Simulation summary

PET-OMAD-S (machine-learned potential) predicts that SnMoSeTe3 (P-6m2) (remark: doubtful: it includes the strain energy of another functional's geometry) has a formation energy of -0.12 eV/atom. SevenNet-0+D3(BJ) (machine-learned potential) predicts that BeZn2SeTe2 (Imm2) (remark: without LO-TO splitting) has a highest zone-center phonon frequency of 437 cm-1. AM05 predicts that Ti2Ni4SnGa (P4/mmm) has a formation energy of -0.40 eV/atom. rVV10 gives monoclinic benzene (C6H6) (P2_1/c) ((001) plane strained biaxially by -3%) a mean electron effective mass of 1.52 m_e.